r²SCAN+rVV10 run on one In atom on free-standing pristine monolayer h-BN, at 2% biaxial tension, where it lands (remark: this method missed its lab check) finished: distance from the sheet's mid-plane = 2.96 angstrom
r²SCAN+rVV10 run on one Cl atom on suspended 1H-WS₂ monolayer with a closest-spaced top–bottom pair of S vacancies, permeation TS (remark: bonds of the sheet break open) finished: distance from the midplane of the sheet = 0.02 angstrom, Bader charge q on the Cl atom = -0.74 e, site-projected magnetic moment of Cl inside its PAW sphere = 0.01 μB, smallest separation between the guest chlorine and any tungsten atom of the host sheet = 2.20 angstrom, maximum displacement of the membrane atoms = 0.63 angstrom, host-sheet strain energy E_strain = 4.74 eV
r²SCAN+rVV10 run on one phosphorus atom on suspended defect-free monolayer 1H-MoS₂, permeation TS finished: distance from the midplane of the sheet = 0.01 angstrom, Bader charge q on the P atom = 0.32 e, site-projected magnetic moment of P inside its PAW sphere = 0.00 μB, smallest separation between the guest phosphorus and any molybdenum atom of the host sheet = 2.20 angstrom, maximum displacement of the membrane atoms = 0.38 angstrom, host-sheet strain energy E_strain = 3.60 eV
r²SCAN+rVV10 run on single Y atom on free-standing ML 1H-MoSe₂ with a pair of nearest-neighbour vacant Se columns, at the lowest-energy site finished: distance from the sheet's mid-plane = 2.39 angstrom, Y Bader charge = 1.73 e, Hirshfeld spin moment of Y = 0.01 μB, net spin moment = 1 μB, shortest Y-Se distance = 2.71 angstrom, shortest Y-Mo distance = 2.90 angstrom
r²SCAN+rVV10 run on one boron atom on suspended defect-free monolayer 1H-WSe₂, permeation TS (remark: bonds of the sheet break open; the top is no saddle, but the path's highest minimum) finished: distance from the midplane of the sheet = 1.88 angstrom, Bader charge q on the B atom = 0.53 e, site-projected magnetic moment of B inside its PAW sphere = 0.01 μB, smallest separation between the guest boron and any selenium atom of the host sheet = 1.96 angstrom, smallest separation between the guest boron and any tungsten atom of the host sheet = 2.12 angstrom, maximum displacement of the membrane atoms = 0.40 angstrom
r²SCAN+rVV10 run on single Ga adatom on a free-standing pristine 1H-WSe₂ monolayer, at the lowest-energy site finished: distance from the sheet's mid-plane = 3.84 angstrom, Ga Bader charge = 0.40 e, Hirshfeld spin moment of Ga = 0.33 μB, net spin moment = 1 μB, shortest Ga-Se distance = 2.76 angstrom
r²SCAN+rVV10 run on one phosphorus atom on suspended defect-free monolayer 1H-WSe₂, permeation TS (remark: bonds of the sheet break open) finished: distance from the midplane of the sheet = 0.01 angstrom, Bader charge q on the P atom = -0.27 e, site-projected magnetic moment of P inside its PAW sphere = 0.04 μB, smallest separation between the guest phosphorus and any tungsten atom of the host sheet = 2.26 angstrom, smallest separation between the guest phosphorus and any selenium atom of the host sheet = 2.32 angstrom, maximum displacement of the membrane atoms = 0.72 angstrom